Computed values

O vacancy with 2 N in place of 2 O beside it near the interface of amorphous HfO2 on amorphous In2O3, 6.5 angstroms inside the In2O3 (amorphous) from interface 1 / r2SCAN (remark: one site in one model; a lower structure may be missing; involves a charge at which two N have bonded as N2 or its anion; the defect moves or rebonds away from this site; includes a wider rearrangement of the stack; not checked against measurements) / reaction energy of passivation referenced to N2 and O2 molecules (exothermic < 0), Fermi level at amorphous In2O3 mid-gap: 1.23 eV